First-principles data

| compound | space group | case | functional | result |
|---|---|---|---|---|
| MoTaW2 | P4mm, No. 99 | fixed TiTaW2 cell | PBEsol | resistivity times mean free path, ρλ (in the basal plane) 8.374 10⁻¹⁶ Ω m²; resistivity times mean free path, ρλ (along c) 8.774 10⁻¹⁶ Ω m² |
| α-NiS | P63/mmc | at 15 GPa | r2SCAN | resistivity times mean free path, ρλ (in the basal plane) 14.68 10⁻¹⁶ Ω m²; resistivity times mean free path, ρλ (along c) 7.135 10⁻¹⁶ Ω m² |
| AlB2-type YB2 | P6/mmm, No. 191 | - | BLYP | resistivity times mean free path, ρλ (in the basal plane) 11.25 10⁻¹⁶ Ω m²; resistivity times mean free path, ρλ (along c) 14.77 10⁻¹⁶ Ω m² |
| NiAs-type IrSn | P6_3/mmc, No. 194 | +0.8% isotropic strain within the (0001) plane | r2SCAN | resistivity times mean free path, ρλ (in the basal plane) 9.967 10⁻¹⁶ Ω m²; resistivity times mean free path, ρλ (along c) 14.36 10⁻¹⁶ Ω m²; energy relative to the unstrained cell 1.912 meV/atom; mean in-plane stress, positive in tension 1.978 GPa |
| MoAl2 | P6/mmm, No. 191 | - | r2SCAN | resistivity times mean free path, ρλ (in the basal plane) 10.47 10⁻¹⁶ Ω m²; resistivity times mean free path, ρλ (along c) 9.968 10⁻¹⁶ Ω m² |
| RuCu | P-6m2, No. 187 | - | WC | resistivity times mean free path, ρλ (in the basal plane) 4.151 10⁻¹⁶ Ω m²; resistivity times mean free path, ρλ (along c) 5.869 10⁻¹⁶ Ω m² |
| Nb3CN2 | I4/mmm, No. 139 | - | PBEsol | resistivity times mean free path, ρλ (in the basal plane) 4.974 10⁻¹⁶ Ω m²; resistivity times mean free path, ρλ (along c) 7.189 10⁻¹⁶ Ω m²; Poisson's ratio (Hill average) 0.272; longitudinal speed of sound in a polycrystal 8.170 km/s; transverse speed of sound in a polycrystal 4.573 km/s; elastic Debye temperature 687.9 K |
| SrB2 | P6/mmm | - | PBEsol | resistivity times mean free path, ρλ (in the basal plane) 10.48 10⁻¹⁶ Ω m²; resistivity times mean free path, ρλ (along c) 14.72 10⁻¹⁶ Ω m² |
| Ti | P6/mmm | - | AM05 | resistivity times mean free path, ρλ (in the basal plane) 13.26 10⁻¹⁶ Ω m²; resistivity times mean free path, ρλ (along c) 14.60 10⁻¹⁶ Ω m²; energy relative to the hcp structure -15.63 meV/atom |
| Hf2CB | R-3m | on the lattice of Hf2CN | PBEsol | resistivity times mean free path, ρλ (in the basal plane) 8.154 10⁻¹⁶ Ω m²; resistivity times mean free path, ρλ (along c) 10.37 10⁻¹⁶ Ω m² |
| B2 AuZn | Pm-3m, No. 221 | -0.8% isotropic strain within the (001) plane | PBEsol | resistivity times mean free path, ρλ (in the basal plane) 8.200 10⁻¹⁶ Ω m²; resistivity times mean free path, ρλ (along c) 8.206 10⁻¹⁶ Ω m²; mean in-plane stress, positive in tension -0.195 GPa |
| Cu | Fm-3m, No. 225 | -2.25% isotropic strain within the (001) plane | LDA | resistivity times mean free path, ρλ (in the basal plane) 6.326 10⁻¹⁶ Ω m²; resistivity times mean free path, ρλ (along c) 6.169 10⁻¹⁶ Ω m²; mean in-plane stress, positive in tension -4.886 GPa |